PET-OMAD-S (machine-learned potential) predicts that Nb3AsP2 (Cm, monoclinic) (Cm order with 42% unlike pairs) has a cell volume per atom of 16.1 A^3/atom.

PBE predicts that wurtzite Si0.5Ge0.5 (P6_3mc, hexagonal) has a ρ of 3.822 g cm⁻³, a nearest-neighbor distance averaged over all atoms of 2.418 Å, a unit-cell edge length a of 3.941 Å, a lattice parameter c of 6.505 Å and a minimum distance from Si to any other atom of 2.418 Å.

PBE predicts that CrMn3Te4 (C2/m) has an enthalpy of formation of -0.12 eV per atom.

revPBE gives rhombohedral TiBaO3 (-1.5% uniaxial strain along [0001]) a harmonic mean of the directional hole effective masses of 1.237 m0.

PBE predicts that VTi3O8 (Immm, orthorhombic) (+0.5% uniaxial strain along [010]) (remark: doubtful) has an average DOS within approximately ±0.4 eV of the Fermi level of 0.281 states/eV per atom and a spin polarization ratio near the Fermi energy of 90.54 %.

r²SCAN gives H4MnO2Br2 (C2/m, monoclinic) (remark: not the ground state) a net magnetic moment μ of 0.56 μB/atom.

r²SCAN gives W6Ti (Fmmm, orthorhombic) (remark: doubtful: it includes the strain energy of another functional's geometry) an enthalpy of formation of 0.00 eV per atom.

PET-OMat-S (machine-learned potential) predicts that LiLaCdAs2 (Pmmm) (on the lattice of LiLaCdP2) has a Hill shear modulus of 36.73 GPa, an aggregate Young's modulus Y (VRH) of 95.53 GPa, an isotropic Poisson ratio (VRH) of 0.301, a polycrystalline longitudinal sound velocity of 4.385 km s⁻¹, a vt (polycrystal) of 2.341 km s⁻¹ and a Debye temperature (elastic) of 285.8 K.

PBE predicts that a freestanding sheet of Ga3In3Se4Te2 has an EA of 4.30 eV.

PBEsol gives AlBNP (P3m1) (on the lattice of GaBNP) a calculated lowest direct bandgap of 1.163 eV.

WC predicts that YSc (P-6m2) (+1.5% uniaxial strain along [0001]) has a calculated energy gap of 0.00 eV.

Experiment gives unstrained InSe (γ (3R), R3m) a highest zone-centre phonon of 225 cm⁻¹ (single crystal, A1 nonpolar mode, Raman scattering). PBE+D3(BJ) predicts that γ-InSe (+1% biaxial strain in the (0001) plane) (remark: without LO-TO splitting) has a highest phonon wavenumber at q = 0 (without LO–TO splitting) of 218 cm-1.